First-principles data

Ru in #194, W impurity on the (0001) surface, non-reconstructed (01-19) vicinal with terraces of mean width 10.5 Å bounded alternately by A and B steps, W dopant on a top-layer Ru site where the lower terrace meets the close-packed A step (square-faceted riser), line density 1 per 8.1 Å of step | RPBE on rescaled PBEsol geometries | W site moment, m(W): 0.0 μB